First-principles data

| Formula | System | Functional | Remark | Mo 3d5/2 XPS peak position on a Fermi-referenced binding-energy scale calibrated with one measured line [eV] | Molybdenum 3d5/2 core-electron binding energy shift (ΔCEBE) from the same level in the substrate [eV] |
|---|---|---|---|---|---|
| clean Mo(110) surface | surface Mo atom (bonded to 10 Mo, and to C of the adsorbate; 0.1 Å above the adsorbate-free surface's top heavy atom) beside the adsorbed product of the step OMe* → H2C=O* + H* (earlier: OMe is adsorbed alone), surface concentration Γ = 0.89 nm⁻² | PBEsol ΔSCF on r²SCAN+rVV10 geometries | the product may have lower forms | 227.77 | -0.13 |